Task: estimate the PET-OMat-S (machine-learned potential) result for Mg2La3Cd [Amm2].
Answer: elastic Debye temperature 170.4 K

Q: What does PBEsol give for the (001) surface of K2CdSnS4 [I-42m] (16.8 Å film)?
A: The computed smallest direct gap is 0.336 eV.

Task: estimate the rVV10 result for the (100) face of IrRh2Zn [I-4m2] (thickness t = 7.6 Å).
Answer: density of states within about 0.2 eV of the Fermi level 1.016 states/eV per atom

Q: What does r2SCAN give for the (001) face of KHSe3 [P-1] (thickness t = 12.6 Å)?
A: The ionization energy is 5.01 eV.